First-principles data

| compound | space group | case | method | net magnetization [μB/atom] |
|---|---|---|---|---|
| Ti$_{3}$WO$_{8}$ | Immm | - | r2SCAN+D3(BJ)-ATM | 0.2 |
| CoCuPd$_{8}$ | Cmmm | pressure: 3 GPa | vdW-DF | 0.4 |